Computed values

r²SCAN with half a core hole predicts that an O atom (of a hydroxyl; neighbours Ga at 1.84 Å (which has 4 O), Ga at 1.92 Å (5 O); H at 0.993 Å; 0.99 Å from the defect) at interstitial H (charge +1; as a hydroxyl; nearest metals Ga at 2.3 Å, Ga at 2.4 Å, Ga at 2.6 Å, Ga at 3.3 Å and Ga at 3.3 Å) in amorphous gallium-zinc oxide (2:1 Ga:Zn) (remark: such values missed their lab check; a learned potential made the glass) has a shift of the onset of the O K-edge absorption (relative to the same atom without the defect) of 1.28 eV and a shift of the centroid of the O K-edge absorption (relative to the same atom without the defect) of 1.24 eV. r²SCAN with half a core hole gives an O atom (neighbours Ga at 1.82 Å (which has 4 O), In at 2.21 Å (7 O), In at 2.22 Å (5 O); 2.97 Å from the defect) at an O vacancy (charge 0; the missing O was bonded to 1 In and 2 Ga; nearest metals In at 1.7 Å, Ga at 1.8 Å, Ga at 2.8 Å, Ga at 3.1 Å and In at 3.3 Å) in amorphous indium-gallium oxide (1:2 In:Ga) (remark: such values missed their lab check; a learned potential made the glass; includes a lasting rearrangement of the glass) a shift of the onset of the O K-edge absorption (relative to the same atom without the defect) of -0.55 eV and a shift of the centroid of the O K-edge absorption (relative to the same atom without the defect) of -0.11 eV. LAK with a full core hole on r²SCAN geometries gives the O atom (of those within 4 Å) whose 1s level changes most at an O vacancy (charge +2) in amorphous In-Ga-Zn oxide (In:Ga:Zn = 2:1:1) (remark: such values missed their lab check; a learned potential made the glass; some sites aren't minima in HSE06; some sites include a lasting rearrangement of the glass) a shift of the onset of the O K-edge absorption (relative to the same atom without the defect, mean over the 3 sites where it's bonded to 2 In and 2 Zn) of -0.37 eV, a shift of the onset of the O K-edge absorption (relative to the same atom without the defect, mean over the 3 sites where it's bonded to 3 In and 1 Ga) of -0.17 eV, a shift of the onset of the O K-edge absorption (relative to the same atom without the defect, mean over the 6 sites where it's bonded to 1 In, 1 Ga and 1 Zn) of -0.08 eV, a shift of the centroid of the O K-edge absorption (relative to the same atom without the defect, mean over 34 sites) of -0.10 eV, a shift of the centroid of the O K-edge absorption (relative to the same atom without the defect, lowest of 34 sites) of -0.49 eV and a shift of the centroid of the O K-edge absorption (relative to the same atom without the defect, highest of 34 sites) of 0.56 eV. LAK with a full core hole on r²SCAN geometries predicts that an O atom (of a hydroxyl; neighbours Zn at 1.94 Å (which has 4 O), Zn at 2.01 Å (4 O), Zn at 2.10 Å (4 O); H at 0.994 Å; 0.99 Å from the defect) at interstitial H (charge +1; as a hydroxyl; nearest metals Zn at 2.5 Å, Ga at 2.5 Å, Zn at 2.5 Å, Zn at 2.6 Å and Zn at 2.7 Å) in amorphous gallium-zinc oxide (1:5 Ga:Zn) (remark: such values missed their lab check; a learned potential made the glass) has a shift of the onset of the O K-edge absorption (relative to the same atom without the defect) of 1.98 eV and a shift of the centroid of the O K-edge absorption (relative to the same atom without the defect) of 1.11 eV.